DFT results

| Formula | Space group | System | Theory | Remark | Result |
|---|---|---|---|---|---|
| InGa<sub>2</sub>P<sub>2</sub>Sb | Imm2, No. 44 | - | DFT (PBEsol) | doubtful | density of states within about 0.2 eV of the Fermi level 0.017 states/eV per atom |
| PtNi<sub>3</sub>GeSi<sub>3</sub> | Pm, No. 6 | uniaxially strained by +1% along [100] | DFT (PBEsol) | - | density of states within about 0.2 eV of the Fermi level 0.310 states/eV per atom; energy relative to the unstrained cell 0.631 meV/atom; uniaxial stress, positive in tension 1.395 GPa |
| Al<sub>2</sub>NAs | P3m1, No. 156 | fixed Al<sub>2</sub>NP cell | PBE+D3(BJ) | - | density of states within about 0.2 eV of the Fermi level 0.282 states/eV per atom |
| Ge<sub>2</sub>SiC | P-4m2, No. 115 | (100) plane strained biaxially by +2% | LAK | - | density of states within about 0.2 eV of the Fermi level 0.027 states/eV per atom; energy relative to the unstrained cell 10.67 meV/atom; mean in-plane stress, positive in tension 4.711 GPa |
| Cd<sub>2</sub>SbTaAs<sub>4</sub> | Pmm2, No. 25 | fixed Zn<sub>2</sub>SbTaAs<sub>4</sub> cell | DFT (PBEsol) | doubtful | density of states within about 0.2 eV of the Fermi level 0.268 states/eV per atom |
| TiNbN<sub>2</sub> | P4/mmm, No. 123 | uniaxially strained by -0.5% along [001] | r2SCAN meta-GGA | - | density of states within about 0.2 eV of the Fermi level 0.419 states/eV per atom; mean Fermi velocity 8.571 10⁵ m/s |
| Li<sub>2</sub>Pt | P6<sub>3</sub>/mmc, No. 194 | - | revPBE | - | density of states within about 0.2 eV of the Fermi level 0.150 states/eV per atom |
| B2 TiCo | Pm-3m | -1.5% uniaxial strain along [111] | DFT (PBE) | doubtful | density of states within about 0.2 eV of the Fermi level 1.428 states/eV per atom; mean Fermi velocity 3.097 10⁵ m/s; energy relative to the unstrained cell 1.507 meV/atom; uniaxial stress, positive in tension -2.487 GPa |
| AlB<sub>2</sub> (aluminium diboride) | P6/mmm, No. 191 | - | DFT (PBEsol) | - | density of states within about 0.2 eV of the Fermi level 0.125 states/eV per atom |
| HfIr<sub>2</sub>NiSi<sub>4</sub> | Pm, No. 6 | - | MS2 | - | density of states within about 0.2 eV of the Fermi level 0.504 states/eV per atom |
| Bi<sub>2</sub>RuFeO<sub>6</sub> | R3, No. 146 | (0001) plane strained biaxially by -1% | DFT (PBE) | doubtful: the average over energy may be far from the value at the Fermi level itself, and can even change the other way | density of states within about 0.2 eV of the Fermi level 0.632 states/eV per atom |
| V (vanadium metal) | Im-3m, No. 229 | pressurized to 1.5 GPa | r2SCAN meta-GGA | - | density of states within about 0.2 eV of the Fermi level 1.645 states/eV per atom; mean Fermi velocity 4.174 10⁵ m/s |
| La<sub>2</sub>RuAlO<sub>6</sub> | P4/mmm, No. 123 | pressurized to 16 GPa | DFT (PBEsol) | - | density of states within about 0.2 eV of the Fermi level 0.268 states/eV per atom |
| VSSe | P-6m2, No. 187 | (0001) plane strained biaxially by +2% | DFT-LDA | - | density of states within about 0.2 eV of the Fermi level 0.677 states/eV per atom; spin polarisation near the Fermi level -25.14 %; largest spin moment on one atom 0.810 μB |
| Ru<sub>2</sub>Pt | Immm, No. 71 | - | SCAN | - | density of states within about 0.2 eV of the Fermi level 0.715 states/eV per atom; mean Fermi velocity 5.408 10⁵ m/s |
| Ga<sub>2</sub>S<sub>2</sub>Te | I4/mmm, No. 139 | fixed In<sub>2</sub>S<sub>2</sub>Te cell | PBE+D3(BJ) | - | density of states within about 0.2 eV of the Fermi level 0.877 states/eV per atom |